reaction Ru(Me-amd)2(CO)2* + H* → Ru(Me-amd)(CO)2* + HMe-amd* on Ru(0001) precovered with 10.1 H per nm², 1.59 nm² cell, HMe-amd: N,N'-dimethylacetamidine, Me-amd: N,N'-dimethylacetamidinate by harmonic transition-state theory on rev-vdW-DF2 (remark: this method missed its lab check on clean surfaces' barriers; the search may have missed a lower arrangement of the layer; the barrier may be too low, as DFT didn't follow the whole path; DFT didn't follow the whole path; may be too fast, as any rise to the separated fragments isn't counted) => log10 of the forward reaction rate per site in s⁻¹ at unit coverages and 200 °C 3.4, log10 of the forward reaction rate per site in s⁻¹ at unit coverages and 300 °C 5.0, log10 of the forward reaction rate per site in s⁻¹ at unit coverages and 400 °C 6.2
CH3Cl* → CH3* + Cl* on Mo(110) by harmonic transition-state theory on RPBE//rev-vdW-DF2 => log10(kf/s⁻¹) at 200 °C 11.0, log10(kf/s⁻¹) at 300 °C 11.4, log10(kf/s⁻¹) at 400 °C 11.7, log10 of the reverse rate constant in s⁻¹ at 300 °C, per site at unit coverages -7.7, log10 of the reactive sticking coefficient at 300 °C -4.3
CH3OH* → CH2OH* + H* on Rh(111) by harmonic transition-state theory on rev-vdW-DF2 (remark: this method missed its lab check on barriers) => log10(kf/s⁻¹) at 200 °C 6.4, log10(kf/s⁻¹) at 300 °C 7.4, log10(kf/s⁻¹) at 400 °C 8.1, log10 of the reverse rate constant in s⁻¹ at 300 °C, per site at unit coverages 6.3, log10 of the reactive sticking coefficient at 300 °C -3.3